First-principles data

Crystal	Symmetry	Case	Method	Remark	Surface energy [J/m²]
Pd2Au3Ag	C2/m	(010) surface, 12.8 Å film	r²SCAN+rVV10	doubtful: it includes the strain energy of another functional's geometry	1.70